Relaxed structures from a DFT study of Cr on Si's site at the Si core of the Frank partial of vacancy type in SiC (P63mc)

They can include metastable forms and reference structures, such as a clean host or a free molecule. Learned potentials proposed many of the starting structures, and made any amorphous part.

The defect in the dipole's cell (C360CrSi359, net moment 2 μB), relaxed in r2SCAN:
720
Lattice="15.9459 -19.0004 0.0069 16.0182 19.0004 0.1043 0 0 12.3107" pbc="T T T"
C 14.192 -6.486 0.048
C 19.485 -6.545 0.071
Si 15.978 -5.929 0.064
Si 21.239 -5.865 0.074
C 16.029 -4.055 0.103
C 21.255 -3.999 0.095
C 10.709 -3.706 0.067
Si 17.795 -3.438 0.112
Si 12.549 -3.335 0.104
C 8.989 2.864 0.12
Si 21.249 3.991 0.148
C 10.689 5.603 0.117
Si 7.118 5.745 0.066
C 16.011 5.93 0.124
C 21.276 5.852 0.107
Si 12.458 6.374 0.12
Si 17.771 6.571 0.116
C 7.128 7.652 0.064
C 12.469 8.252 0.097
C 17.768 8.464 0.091
Si 10.66 8.68 0.087
Si 15.992 9.078 0.091
C 10.664 10.561 0.065
C 17.874 -1.564 0.152
C 12.692 -1.51 0.188
Si 10.981 -0.87 0.237
Si 16.134 -0.935 0.163
Si 21.36 -0.913 0.151
C 16.127 0.93 0.195
Si 14.391 1.55 0.209
Si 19.541 1.551 0.224
C 14.295 3.409 0.164
C 19.494 3.422 0.158
Si 10.734 3.744 0.155
Si 16.033 4.056 0.154
C 11.044 0.918 0.296
C 21.278 0.916 0.305
Si 9.223 1.024 0.399
Si 6.354 0.231 1.222
C 4.491 -0.357 1.343
C 25.257 0.461 1.346
C 7.998 -3.315 1.406
C 2.626 -2.902 1.442
Si 4.455 -2.306 1.416
Si 0.787 0.322 1.423
C 16.781 -16.755 1.467
C 18.618 -14.203 1.518
C 13.231 -14.039 1.499
Si 15.029 -13.492 1.511
Si 20.409 -13.524 1.547
C 15.04 -11.574 1.541
C 9.73 -11.096 1.517
Si 13.285 -10.82 1.535
C 7.943 -8.384 1.5
Si 11.509 -8.144 1.538
C 6.164 -5.672 1.475
Si 7.969 -5.221 1.461
Si 24.229 -1.104 1.539
C 30.89 -0.307 1.535
Si 27.184 0.531 1.478
C 6.348 2.284 1.478
Si 2.663 2.875 1.467
C 20.407 -11.597 1.573
Si 18.611 -11.01 1.561
C 18.655 -9.118 1.583
C 13.26 -8.927 1.554
C 23.926 -8.749 1.601
Cr 16.827 -8.466 1.571
Si 22.12 -8.306 1.596
C 16.845 -6.515 1.609
C 22.12 -6.437 1.611
C 11.518 -6.263 1.556
Si 18.618 -5.933 1.616
Si 13.338 -5.83 1.592
Si 23.867 -5.711 1.601
C 18.652 -4.059 1.644
C 13.398 -3.981 1.639
C 23.845 -3.891 1.598
Si 20.4 -3.402 1.643
Si 9.816 -3.009 1.61
Si 25.499 -2.977 1.592
C 29.109 -2.934 1.566
C 27.364 2.521 1.561
Si 29.186 3.026 1.573
Si 8.038 3.306 1.632
Si 23.878 3.802 1.578
C 8.029 5.217 1.618
C 23.933 5.648 1.588
Si 25.754 6.006 1.6
Si 9.777 6.096 1.647
Si 20.415 6.509 1.644
C 9.798 7.98 1.629
Si 7.983 8.373 1.605
C 15.124 8.422 1.635
C 20.417 8.392 1.621
Si 23.994 8.726 1.608
Si 13.33 8.94 1.631
Si 18.655 9.078 1.625
C 13.32 10.84 1.608
C 18.641 10.976 1.606
Si 11.511 11.297 1.602
Si 22.201 11.418 1.601
Si 16.858 11.633 1.604
C 11.496 13.213 1.589
C 16.84 13.555 1.582
Si 13.217 14.087 1.58
Si 18.638 14.174 1.575
Si 14.971 16.754 1.553
Si 15.183 -3.417 1.651
C 15.278 -1.553 1.699
C 20.493 -1.542 1.685
Si 13.551 -0.915 1.725
Si 18.733 -0.937 1.695
Si 16.96 1.562 1.733
C 11.68 3.32 1.706
C 16.897 3.438 1.697
C 22.093 3.36 1.691
Si 13.411 3.989 1.698
Si 18.642 4.056 1.692
C 13.372 5.84 1.664
C 18.641 5.932 1.659
Si 15.126 6.536 1.659
C 9.95 -1.179 1.805
C 13.57 0.927 1.758
C 18.698 0.928 1.753
Si 11.829 1.506 1.809
Si 22.168 1.515 1.883
C 8.764 -0.068 2.047
C 7.281 -0.558 2.611
Si 24.479 1.276 2.832
Si 7.179 -2.509 2.899
Si 3.565 0.304 2.916
C 14.039 -16.693 3.003
Si 15.872 -16.1 3.012
C 15.912 -14.175 3.046
Si 12.381 -13.296 3.043
Si 8.844 -7.846 3.04
C 8.831 -5.947 3.018
Si 5.311 -4.946 3.006
C 5.344 -3.002 2.966
C 1.717 -0.326 2.952
C 28.057 -0.27 3.039
C 3.585 2.236 2.998
Si 5.404 2.906 3.026
Si 17.713 -13.56 3.062
C 17.718 -11.642 3.094
C 12.383 -11.382 3.069
Si 15.942 -10.98 3.086
Si 21.266 -10.886 3.121
Si 10.636 -10.566 3.059
C 21.261 -8.997 3.134
C 10.597 -8.674 3.07
Si 14.167 -8.36 3.102
Si 19.481 -8.431 3.135
Si 24.8 -8.042 3.141
C 14.192 -6.484 3.131
C 24.801 -6.17 3.139
Si 10.659 -5.569 3.095
Si 26.522 -5.27 3.134
C 10.709 -3.706 3.145
Si 22.993 -3.316 3.136
C 26.494 -3.339 3.128
Si 28.158 -2.334 3.1
C 23.157 -1.42 3.11
Si 29.958 0.355 3.071
C 24.698 3.094 3.095
Si 26.543 3.326 3.111
C 5.383 4.868 3.08
C 26.601 5.249 3.135
Si 7.118 5.745 3.144
Si 23.074 6.332 3.139
C 7.128 7.652 3.142
C 23.076 8.206 3.145
C 10.664 10.561 3.143
C 21.303 10.848 3.143
C 15.974 10.981 3.147
Si 14.175 11.551 3.142
Si 19.537 11.587 3.141
C 14.147 13.493 3.122
C 19.527 13.507 3.119
Si 15.928 14.187 3.117
C 15.902 16.116 3.095
Si 17.726 16.75 3.083
C 15.907 -9.09 3.157
C 19.486 -6.545 3.153
Si 15.978 -5.925 3.155
Si 21.24 -5.865 3.154
C 16.029 -4.053 3.188
C 21.255 -3.998 3.173
Si 17.795 -3.437 3.189
Si 12.549 -3.335 3.183
C 17.874 -1.564 3.23
Si 16.134 -0.935 3.241
Si 21.36 -0.913 3.23
C 8.989 2.864 3.197
C 14.295 3.41 3.242
C 19.494 3.422 3.235
Si 10.734 3.745 3.232
Si 21.249 3.991 3.225
Si 16.033 4.056 3.232
C 10.689 5.603 3.194
C 16.011 5.93 3.202
C 21.276 5.852 3.184
Si 12.458 6.374 3.198
Si 17.771 6.571 3.194
C 12.469 8.252 3.175
C 17.768 8.464 3.169
Si 10.66 8.68 3.165
Si 21.321 8.958 3.156
Si 15.992 9.078 3.169
C 12.692 -1.51 3.266
Si 10.981 -0.87 3.315
C 16.127 0.93 3.273
Si 14.391 1.55 3.287
Si 19.541 1.551 3.302
C 11.044 0.918 3.373
C 21.278 0.916 3.384
Si 9.223 1.024 3.477
Si 6.354 0.231 4.3
C 4.491 -0.357 4.421
C 25.257 0.461 4.424
C 16.781 -16.754 4.545
Si 7.968 -5.221 4.539
C 7.997 -3.315 4.483
C 2.626 -2.902 4.52
Si 4.455 -2.306 4.494
Si 0.787 0.323 4.5
Si 2.663 2.876 4.546
C 18.617 -14.203 4.597
C 13.231 -14.038 4.576
Si 15.03 -13.492 4.59
Si 20.406 -13.52 4.625
C 15.039 -11.576 4.622
C 9.73 -11.096 4.595
Si 18.608 -10.996 4.639
Si 13.284 -10.821 4.613
C 13.256 -8.928 4.635
C 7.943 -8.384 4.578
Si 11.508 -8.144 4.617
C 11.517 -6.262 4.635
C 6.163 -5.672 4.553
C 29.109 -2.934 4.643
Si 24.229 -1.104 4.616
C 30.891 -0.307 4.613
Si 27.184 0.531 4.555
C 6.349 2.284 4.557
C 27.364 2.521 4.639
Si 14.971 16.754 4.631
C 20.401 -11.589 4.651
C 18.6 -9.095 4.663
C 23.928 -8.748 4.68
Si 16.833 -8.452 4.665
Si 22.124 -8.306 4.676
C 16.844 -6.564 4.687
C 22.121 -6.438 4.69
Si 18.611 -5.935 4.694
Si 13.336 -5.829 4.672
Si 23.868 -5.711 4.679
C 18.647 -4.063 4.722
C 13.397 -3.98 4.718
C 23.845 -3.89 4.676
Si 15.181 -3.414 4.731
Si 20.398 -3.404 4.721
Si 9.816 -3.009 4.688
Si 25.499 -2.977 4.67
Si 29.185 3.026 4.651
Si 8.038 3.307 4.71
Si 23.878 3.802 4.655
C 8.029 5.217 4.696
C 23.933 5.648 4.666
C 13.372 5.84 4.741
C 18.641 5.932 4.736
Si 25.754 6.006 4.678
Si 9.777 6.096 4.725
Si 15.126 6.536 4.737
Si 20.415 6.509 4.721
C 9.798 7.979 4.706
Si 7.983 8.373 4.684
C 15.124 8.422 4.712
C 20.417 8.392 4.699
Si 23.993 8.726 4.685
Si 13.33 8.94 4.709
Si 18.655 9.078 4.703
C 13.32 10.84 4.685
C 18.641 10.976 4.684
Si 11.512 11.297 4.679
Si 22.2 11.418 4.679
Si 16.858 11.633 4.681
C 11.497 13.213 4.667
C 16.84 13.555 4.66
Si 13.217 14.087 4.658
Si 18.637 14.174 4.653
C 15.278 -1.551 4.778
C 20.492 -1.543 4.762
Si 13.55 -0.914 4.803
Si 18.733 -0.937 4.773
C 13.569 0.927 4.836
C 18.698 0.928 4.831
Si 16.96 1.562 4.811
C 11.68 3.321 4.784
C 16.897 3.439 4.775
C 22.093 3.36 4.769
Si 13.411 3.989 4.775
Si 18.642 4.056 4.77
C 9.95 -1.179 4.883
Si 11.829 1.506 4.887
Si 22.168 1.515 4.961
C 8.764 -0.068 5.124
C 7.281 -0.558 5.688
Si 24.478 1.276 5.91
C 5.344 -3.002 6.044
Si 7.179 -2.508 5.977
C 1.717 -0.326 6.03
Si 3.565 0.305 5.993
C 14.039 -16.692 6.081
Si 15.872 -16.099 6.09
C 15.913 -14.175 6.124
Si 17.712 -13.557 6.139
Si 12.381 -13.296 6.12
C 12.382 -11.383 6.147
Si 10.635 -10.566 6.137
C 10.595 -8.675 6.149
Si 8.843 -7.846 6.118
C 8.83 -5.947 6.096
Si 5.311 -4.946 6.084
C 28.058 -0.27 6.117
Si 29.959 0.355 6.149
C 3.586 2.236 6.076
Si 5.404 2.907 6.104
C 17.717 -11.637 6.17
Si 15.942 -10.969 6.164
Si 21.265 -10.885 6.199
C 15.935 -9.073 6.192
C 21.255 -8.997 6.208
Si 14.176 -8.364 6.179
Si 19.476 -8.434 6.207
Si 24.801 -8.042 6.219
C 14.195 -6.486 6.206
C 19.483 -6.546 6.229
C 24.802 -6.17 6.217
Si 15.981 -5.927 6.227
Si 21.238 -5.866 6.231
Si 10.659 -5.569 6.173
Si 26.523 -5.269 6.212
C 10.708 -3.706 6.223
Si 22.992 -3.316 6.214
C 26.494 -3.339 6.206
Si 28.158 -2.334 6.177
C 23.156 -1.42 6.188
C 24.698 3.094 6.173
Si 26.543 3.326 6.188
C 5.383 4.871 6.157
C 26.6 5.249 6.212
Si 7.118 5.745 6.222
Si 23.074 6.331 6.217
C 7.127 7.653 6.22
C 23.076 8.206 6.223
C 17.769 8.464 6.246
Si 10.661 8.68 6.242
Si 21.321 8.958 6.233
Si 15.992 9.078 6.246
C 10.665 10.562 6.221
C 21.302 10.848 6.22
C 15.974 10.981 6.224
Si 14.175 11.551 6.22
Si 19.537 11.587 6.218
C 14.147 13.493 6.2
C 19.527 13.507 6.196
Si 15.928 14.187 6.195
C 15.902 16.117 6.172
Si 17.726 16.75 6.161
C 16.03 -4.057 6.263
C 21.254 -3.999 6.251
Si 17.795 -3.437 6.267
Si 12.548 -3.334 6.261
C 17.874 -1.564 6.307
C 12.691 -1.509 6.344
Si 16.134 -0.934 6.318
Si 21.36 -0.914 6.307
C 8.989 2.864 6.275
C 14.295 3.41 6.319
C 19.494 3.422 6.313
Si 10.735 3.745 6.31
Si 21.249 3.991 6.303
Si 16.033 4.056 6.31
C 10.689 5.603 6.272
C 16.011 5.93 6.28
C 21.276 5.852 6.262
Si 12.458 6.374 6.275
Si 17.771 6.571 6.271
C 12.469 8.252 6.253
Si 10.98 -0.87 6.393
C 16.127 0.931 6.351
Si 14.391 1.55 6.365
Si 19.541 1.551 6.379
C 11.043 0.919 6.451
C 21.277 0.916 6.461
Si 9.223 1.024 6.554
Si 6.354 0.231 7.378
C 4.491 -0.357 7.499
C 25.257 0.461 7.501
C 16.781 -16.755 7.622
C 6.163 -5.672 7.631
Si 7.968 -5.221 7.617
C 7.997 -3.315 7.561
C 2.626 -2.902 7.598
Si 4.455 -2.305 7.572
Si 0.787 0.323 7.578
Si 27.184 0.532 7.633
C 6.348 2.285 7.634
Si 2.663 2.877 7.623
C 18.617 -14.201 7.674
C 13.232 -14.037 7.654
Si 15.03 -13.489 7.666
Si 20.406 -13.519 7.702
C 15.04 -11.57 7.696
C 20.401 -11.588 7.729
C 9.729 -11.097 7.672
Si 18.607 -10.996 7.716
Si 13.284 -10.821 7.69
C 18.599 -9.096 7.736
C 13.263 -8.929 7.709
Si 16.83 -8.455 7.732
C 7.941 -8.384 7.656
Si 11.511 -8.145 7.693
C 11.518 -6.263 7.712
Si 13.338 -5.83 7.747
Si 25.498 -2.977 7.748
C 29.109 -2.934 7.721
Si 24.229 -1.104 7.694
C 30.891 -0.307 7.691
C 27.364 2.522 7.717
Si 29.186 3.026 7.729
Si 23.877 3.802 7.733
C 23.932 5.648 7.744
C 11.497 13.213 7.744
C 16.84 13.555 7.737
Si 13.217 14.087 7.736
Si 18.638 14.174 7.73
Si 14.971 16.754 7.708
C 23.927 -8.748 7.756
Si 22.121 -8.306 7.751
C 16.845 -6.566 7.76
C 22.12 -6.438 7.766
Si 18.611 -5.936 7.77
Si 23.867 -5.711 7.756
C 18.647 -4.063 7.799
C 13.397 -3.981 7.795
C 23.845 -3.891 7.753
Si 15.182 -3.416 7.806
Si 20.397 -3.404 7.798
Si 9.816 -3.009 7.765
C 20.492 -1.544 7.84
Si 8.038 3.307 7.787
C 22.093 3.36 7.846
Si 18.642 4.056 7.847
C 8.029 5.217 7.774
C 13.373 5.84 7.819
C 18.641 5.932 7.814
Si 25.753 6.005 7.756
Si 9.777 6.096 7.802
Si 15.126 6.536 7.814
Si 20.415 6.51 7.799
C 9.798 7.98 7.784
Si 7.983 8.373 7.761
C 15.124 8.422 7.79
C 20.417 8.392 7.777
Si 23.993 8.726 7.763
Si 13.33 8.94 7.787
Si 18.655 9.078 7.781
C 13.32 10.84 7.763
C 18.641 10.977 7.761
Si 11.512 11.297 7.757
Si 22.2 11.418 7.757
Si 16.858 11.633 7.759
C 15.278 -1.552 7.855
Si 13.551 -0.914 7.881
Si 18.733 -0.937 7.85
C 13.569 0.927 7.913
C 18.698 0.928 7.908
Si 16.96 1.563 7.889
C 11.68 3.321 7.861
C 16.897 3.439 7.852
Si 13.411 3.989 7.853
C 9.949 -1.179 7.96
Si 11.829 1.506 7.964
Si 22.168 1.514 8.039
C 8.764 -0.068 8.202
C 7.281 -0.558 8.766
Si 24.479 1.276 8.988
C 5.344 -3.002 9.122
Si 7.179 -2.508 9.055
C 1.717 -0.326 9.107
Si 3.565 0.305 9.071
C 14.039 -16.692 9.158
Si 15.872 -16.1 9.167
C 15.913 -14.175 9.199
Si 17.712 -13.557 9.216
Si 12.381 -13.297 9.198
C 17.716 -11.637 9.248
C 12.381 -11.383 9.224
Si 15.941 -10.97 9.24
Si 10.635 -10.567 9.214
C 10.595 -8.675 9.223
Si 8.843 -7.846 9.194
C 8.83 -5.947 9.173
Si 10.659 -5.569 9.25
Si 5.311 -4.946 9.162
C 28.057 -0.27 9.194
Si 29.959 0.355 9.226
C 3.585 2.236 9.153
Si 5.404 2.907 9.181
C 5.383 4.87 9.234
Si 17.726 16.75 9.238
Si 21.265 -10.886 9.276
C 15.934 -9.074 9.256
C 21.254 -8.997 9.284
Si 14.176 -8.365 9.254
Si 19.476 -8.435 9.28
Si 24.801 -8.042 9.295
C 14.195 -6.487 9.283
C 19.482 -6.546 9.305
C 24.802 -6.17 9.294
Si 15.981 -5.928 9.301
Si 21.237 -5.866 9.308
Si 26.522 -5.27 9.29
C 16.03 -4.058 9.338
C 21.254 -3.999 9.328
C 10.708 -3.706 9.3
Si 17.795 -3.437 9.344
Si 12.548 -3.334 9.337
Si 22.992 -3.316 9.291
C 26.494 -3.339 9.283
Si 28.158 -2.334 9.255
C 23.156 -1.42 9.265
C 24.697 3.094 9.25
Si 26.543 3.326 9.266
C 26.6 5.249 9.29
C 10.689 5.603 9.35
Si 7.118 5.745 9.299
C 21.276 5.852 9.34
Si 23.074 6.331 9.294
Si 17.771 6.571 9.349
C 7.127 7.653 9.297
C 23.076 8.206 9.301
C 12.469 8.252 9.33
C 17.769 8.464 9.324
Si 10.661 8.68 9.32
Si 21.321 8.958 9.311
Si 15.992 9.078 9.324
C 10.665 10.562 9.298
C 21.302 10.848 9.298
C 15.974 10.981 9.302
Si 14.175 11.551 9.298
Si 19.537 11.587 9.296
C 14.147 13.493 9.278
C 19.527 13.507 9.274
Si 15.928 14.187 9.273
C 15.902 16.117 9.25
C 17.874 -1.564 9.385
C 12.691 -1.509 9.421
Si 16.134 -0.934 9.395
Si 21.36 -0.914 9.385
C 16.127 0.931 9.428
Si 14.391 1.55 9.442
C 8.989 2.864 9.353
C 14.295 3.41 9.397
C 19.494 3.422 9.391
Si 10.735 3.745 9.388
Si 21.249 3.991 9.381
Si 16.033 4.056 9.388
C 16.011 5.93 9.357
Si 12.458 6.374 9.353
Si 10.98 -0.87 9.47
C 11.043 0.918 9.529
C 21.278 0.916 9.539
Si 19.541 1.551 9.457
Si 9.223 1.024 9.632
Si 6.354 0.231 10.455
C 7.997 -3.315 10.639
Si 4.455 -2.306 10.649
C 4.491 -0.357 10.576
C 25.257 0.461 10.579
C 16.781 -16.754 10.7
C 13.23 -14.039 10.731
Si 15.029 -13.494 10.742
C 7.943 -8.384 10.733
C 6.163 -5.672 10.708
Si 7.968 -5.221 10.694
C 2.626 -2.902 10.676
Si 0.787 0.323 10.656
Si 27.184 0.531 10.711
C 6.349 2.284 10.711
Si 2.663 2.876 10.7
C 18.617 -14.203 10.751
Si 20.406 -13.52 10.78
C 15.037 -11.579 10.768
C 20.401 -11.589 10.806
C 9.73 -11.096 10.75
Si 18.607 -10.997 10.794
Si 13.284 -10.822 10.767
C 18.599 -9.096 10.811
C 13.254 -8.929 10.781
C 23.928 -8.749 10.832
Si 16.831 -8.455 10.799
Si 22.123 -8.306 10.826
Si 11.507 -8.144 10.768
C 16.844 -6.566 10.834
C 22.12 -6.438 10.843
C 11.517 -6.263 10.788
Si 18.611 -5.936 10.847
Si 13.336 -5.83 10.823
Si 23.868 -5.711 10.833
C 23.845 -3.891 10.831
Si 9.816 -3.009 10.843
Si 25.499 -2.977 10.825
C 29.109 -2.934 10.799
Si 24.229 -1.104 10.771
C 30.891 -0.307 10.768
C 27.364 2.521 10.794
Si 29.185 3.025 10.806
Si 23.878 3.802 10.811
C 23.932 5.648 10.821
Si 25.754 6.006 10.833
Si 7.983 8.373 10.838
Si 23.993 8.726 10.841
C 13.32 10.84 10.841
C 18.641 10.976 10.839
Si 11.512 11.297 10.835
Si 22.2 11.418 10.834
Si 16.858 11.633 10.837
C 11.497 13.213 10.822
C 16.84 13.555 10.815
Si 13.217 14.087 10.813
Si 18.637 14.174 10.808
Si 14.971 16.754 10.786
C 18.647 -4.064 10.876
C 13.397 -3.981 10.871
Si 15.181 -3.415 10.882
Si 20.397 -3.404 10.876
C 15.278 -1.551 10.932
C 20.492 -1.544 10.918
Si 18.733 -0.937 10.928
Si 8.038 3.307 10.865
C 11.68 3.321 10.939
C 16.897 3.439 10.93
C 22.093 3.36 10.924
Si 13.411 3.989 10.931
Si 18.642 4.056 10.925
C 8.029 5.217 10.851
C 13.372 5.84 10.897
C 18.641 5.932 10.892
Si 9.777 6.096 10.88
Si 15.126 6.536 10.892
Si 20.415 6.509 10.877
C 9.798 7.979 10.861
C 15.124 8.422 10.868
C 20.417 8.392 10.854
Si 13.33 8.94 10.864
Si 18.655 9.078 10.858
C 9.95 -1.179 11.038
Si 13.551 -0.914 10.958
C 13.569 0.927 10.991
C 18.698 0.928 10.986
Si 11.829 1.506 11.042
Si 16.96 1.562 10.967
Si 22.168 1.515 11.116
C 8.764 -0.068 11.28
C 7.281 -0.558 11.844
Si 7.179 -2.509 12.132
Si 3.565 0.304 12.148
Si 24.478 1.276 12.065
C 14.039 -16.693 12.236
Si 15.872 -16.1 12.245
Si 5.311 -4.946 12.239
C 5.344 -3.002 12.199
C 1.716 -0.326 12.185
C 3.585 2.236 12.231
C 15.912 -14.175 12.278
Si 17.713 -13.56 12.293
Si 12.381 -13.297 12.276
C 17.717 -11.642 12.324
C 12.383 -11.382 12.302
Si 15.939 -10.982 12.314
Si 10.636 -10.566 12.292
C 15.9 -9.097 12.286
C 10.596 -8.675 12.302
Si 14.165 -8.362 12.329
Si 8.844 -7.846 12.272
C 8.831 -5.947 12.251
Si 10.659 -5.569 12.328
Si 28.158 -2.334 12.333
C 23.157 -1.42 12.343
C 28.057 -0.27 12.272
Si 29.958 0.355 12.304
Si 5.404 2.906 12.258
C 24.698 3.094 12.328
Si 26.543 3.326 12.344
C 5.384 4.868 12.311
C 15.902 16.117 12.328
Si 17.726 16.75 12.316
Si 21.266 -10.887 12.354
C 21.26 -8.997 12.358
Si 19.48 -8.432 12.353
Si 24.8 -8.042 12.373
C 24.801 -6.171 12.371
Si 26.522 -5.27 12.367
Si 22.993 -3.316 12.369
C 26.494 -3.339 12.361
C 26.601 5.249 12.368
Si 23.074 6.332 12.372
C 23.076 8.206 12.378
Si 21.321 8.958 12.389
C 21.303 10.848 12.376
C 15.974 10.981 12.38
Si 14.175 11.551 12.375
Si 19.537 11.587 12.374
C 14.147 13.493 12.355
C 19.527 13.507 12.352
Si 15.928 14.187 12.35
